r2SCAN+rVV10 run on Ba2SnAs2 (P2_1/c) finished: net magnetic moment μ = 0.00 Bohr magnetons per atom
r2SCANh run on In31SiN32 (Pm-3m) finished: net magnetic moment μ = 0.00 Bohr magnetons per atom
hybrid DFT (HSE06) run on PdIn7V8O32 (P-1) (remark: the magnetic order is undecided) finished: net magnetic moment μ = 0.02 Bohr magnetons per atom
DFT (r2SCAN) run on Mg2GeSiN4 (Pc) finished: net magnetic moment μ = 0.00 Bohr magnetons per atom
r2SCANh run on Ga15SbN16 (Im-3m) finished: net magnetic moment μ = 0.00 Bohr magnetons per atom
DFT (r2SCAN) run on SrLaMgSbO6 (P2_1) finished: net magnetic moment μ = 0.00 Bohr magnetons per atom
PBE0 run on CuSi15N32 (R-3) (remark: the magnetic order is undecided) finished: net magnetic moment μ = 0.02 Bohr magnetons per atom
DFT (r2SCAN) run on CePd5As (R-3) finished: net magnetic moment μ = 0.00 Bohr magnetons per atom
r2SCAN+rVV10 run on ZnN2H4Te (P2_1) finished: net magnetic moment μ = 0.00 Bohr magnetons per atom
r2SCAN+rVV10 run on Pb31GeSe32 (R3m) finished: net magnetic moment μ = 0.00 Bohr magnetons per atom
r2SCAN+rVV10 run on Nb4NiSi (P4/mcc) finished: net magnetic moment μ = 0.00 Bohr magnetons per atom
DFT (r2SCAN) run on SrSbF5 (Pbcm) finished: net magnetic moment μ = 0.00 Bohr magnetons per atom
DFT (r2SCAN) run on Cu7Ge3 (C2/m) finished: net magnetic moment μ = 0.00 Bohr magnetons per atom
DFT (r2SCAN) run on Ti3TcZn2 (P4/mmm) (remark: the magnetic order is undecided) finished: net magnetic moment μ = 0.09 Bohr magnetons per atom
DFT (r2SCAN) run on Mn2Co3Al (P-3m1) (remark: the magnetic order is undecided) finished: net magnetic moment μ = 1.34 Bohr magnetons per atom
r2SCAN+rVV10 run on AgCr(SO4)2 (C2/m) finished: net magnetic moment μ = 0.00 Bohr magnetons per atom